First-principles data

Q: What does r2SCAN meta-GGA give for C substituting for As at the Ga-core vacancy-type Frank partial dislocation in GaAs [F-43m] (b = 1/3⟨111⟩, line direction ⟨110⟩, stacking fault on (111), lowest-energy core structure found, one defect per 16.0 Å of dislocation line) (remark: this method missed its lab check in Si; includes the potential of a charged line, which depends on the cell)?
A: The defect–dislocation binding energy for q = -1, positive for attraction is 0.38 eV.

Q: What does LAK on r2SCAN geometries give for an O atom (bonded to 1 Ga and 2 Zn; 2.87 Å from the defect) at an O vacancy (charge +2; the missing O was bonded to 2 In and 2 Zn; nearest metals In at 1.8 Å, Zn at 2.0 Å, Zn at 2.3 Å, In at 3.0 Å and Ga at 3.3 Å) in amorphous In-Ga-Zn oxide (In:Ga:Zn = 2:3:1) (remark: such values missed their lab check; a learned potential made the glass)?
A: The ¹⁷O quadrupole coupling C_Q (eQV_zz/h) is 4.30 MHz.

Task: estimate the HSE06//r2SCAN+rVV10 result for a single Zn adatom on bare InAs(110) (remark: the same calculation in r2SCAN+rVV10 missed its lab check on barriers).
Answer: lowest hopping diffusion barrier 0.473 eV and E_d (hopping, second easiest direction) 0.572 eV

Q: What does TASK give for a missing O atom with added F near the Al2O3-on-As-terminated-GaAs(001) interface (1.8 Å into the amorphous Al2O3 from interface 1, the upper (001) face of GaAs terminated in arsenic, against Al2O3) (remark: one site in one model; includes a wider rearrangement of the stack; its depth differs with its charge; the same calculation in HSE06 missed its lab check)?
A: The trap energy E_T − E_V for the +1/-1 transition, with respect to the GaAs valence band is 0.60 eV.

Task: estimate the ωB97M-V/SMD//B3LYP-D4 result for the aqueous oxidation of the Si-H bond of SiH(NH2)2-H (a cluster model of hydrogen-rich nitride or polysilazane) by H2O2 (3 further explicit waters, etchant at 1 mol/L, an alternative to the lowest path found, multistep oxidation) (remark: this method missed its lab check; probably too high, as this functional overestimates saddles with a long O-O bond).
Answer: overall free-energy barrier ΔG‡ (25 °C, largest climb from the reactants or any earlier minimum) 66.7 kJ/mol

Task: estimate the HSE06 ΔSCF on r2SCAN+rVV10 geometries result for an O atom (in C4H10AlO3; bonded to H, O and Al; donating an H bond to O) of the adsorbed product of the step O-AlEt2* + O3 → O-AlEt(CH2CH2-OOOH)* (earlier: AlEt3 monomer binds at O-H and loses Et as C2H6) on hydroxylated alpha-phase Al2O3 (0001) with 15.3 × 10¹⁴ bridging OH groups per cm² (θ = 0.73 nm⁻²) (remark: not checked against measurements; the product may have lower forms; less sure, as electrons probably drifted into a level that the hole pulls down).
Answer: O 1s core-level shift (CLS) from O bonded to O in the free O3 molecule -3.88 eV

Q: What does PBEsol on r2SCAN+rVV10 geometries give for Al-doped, O-deficient anatase TiO2 (2 Al_Ti + 1 V_O in 32 f.u.) (lowest-energy arrangement identified, zero stress, space group C2/m, ideal anatase cell setting with a ≤ b) (remark: not checked against measurements)?
A: The mean Ti Born charge Z* parallel to a is 6.35 e, the site-averaged b-axis Born effective charge of titanium is 6.25 e, the average c-axis Born charge of titanium is 5.59 e, the mean Al Born charge Z* parallel to a is 4.06 e, the site-averaged b-axis Born effective charge of aluminum is 2.81 e and the average c-axis Born charge of aluminum is 3.60 e.

Q: What does r2SCAN with a full core hole give for an O atom (of a hydroxyl; neighbours Ga at 1.85 Å (which has 4 O), Zn at 2.00 Å (4 O); H at 0.974 Å; 0.97 Å from the defect) at interstitial H (charge +1; as a hydroxyl; nearest metals Ga at 2.4 Å, Zn at 2.5 Å, Ga at 3.2 Å, Ga at 3.3 Å and In at 3.4 Å) in amorphous InGaZnO4 (cooled at 270 K/ps) (1 eV broadening, energy scale calibrated to ZnO's measured peak) (remark: not checked against measurements; a learned potential made the glass)?
A: The O K-edge XAS cross section at the maximum of the sole peak is 1.83 Mb.

Q: What does r2SCAN meta-GGA give for an In atom (bonded to 5 O; to 6 O without the defect; 3.37 Å from the defect) at interstitial H (charge -1; as H on metal; nearest metals Zn at 1.7 Å, Zn at 1.7 Å, Zn at 2.6 Å, Zn at 2.7 Å and Zn at 3.0 Å) in amorphous InGaZnO_x (In/Ga/Zn molar ratio 2/1/3) (remark: not checked against measurements; a learned potential made the glass; usually not the lowest form at this charge; includes a lasting rearrangement of the glass; without the cell's charged background, about 0.2 eV higher per unit of positive charge; with the core hole its sign may differ)?
A: The In 1s binding energy shift without final-state effects, relative to the In average in the defect-free film is 0.45 eV and the initial-state contribution to the In 1s binding energy shift, referenced to the same atom with no defect present is 0.16 eV.

Q: What does HSE06 hybrid DFT give for F incorporated on the O sublattice (F_O) in ordered Hf0.5Zr0.5O2 [Pc] (O position, neighbour shell 1 Hf + 2 Zr averaging 2.11 Å, spin moment 1 μB at q = 0, 0 μB at q = -1) (remark: a lower electronic state was found; such barriers missed their lab check, and real ones can be far lower)?
A: The classical activation energy for electron capture at charge 0, from the CC diagram is 0.16 eV and the Marcus barrier for electron capture in charge state 0 is 0.13 eV.

Task: estimate the transition-state theory on r2SCAN+rVV10 result for the reaction Si-O + H2S → Si-SH + H-O of one molecule with one Si-O bond in amorphous silicon oxyfluoride (SiOF) whose F atomic fraction is 7% (represented by Si36F8O68) (single typical site: bond length 1.62 Å, Si under attack with 4 O neighbors, departing O with 2 Si neighbors and a bond angle of 142°) (remark: not checked against measurements; the glass is a bond-switching model; no tunnelling or back reaction).
Answer: pre-exponential factor including the ZPE term at 25 °C (log10 of the value in s⁻¹) 12.1, log₁₀ of the elementary-step rate constant in s⁻¹ once the molecule has reached the bond, at 400 °C -8.6, log10 of the rate in s⁻¹, normalized per bond, at the equilibrium gas loading for 1 bar and 400 °C -11.7, pre-exponential factor including the ZPE term at 400 °C (log10 of the value in s⁻¹) 11.4, log₁₀ of the elementary-step rate constant in s⁻¹ once the molecule has reached the bond, at 900 °C -0.2 and log10 of the rate in s⁻¹, normalized per bond, at the equilibrium gas loading for 1 bar and 900 °C -4.5

Task: estimate the ωB97X-D3(BJ) result for the initial complex of RhCl3 with GeH4 on the gas-phase ligand-exchange pathway to RhHCl2 + GeH3Cl (singlet spin state).
Answer: d(Rh–Ge) of the additional bond between the reactants 2.40 angstrom, Rh-Ge Mayer bond order (extra bond between the reactants) 0.58, d(Rh–H) of the additional bond between the reactants 1.86 angstrom, Rh-H Mayer bond order (extra bond between the reactants) 0.31 and Hirshfeld charge of the first reactant fragment -0.27 e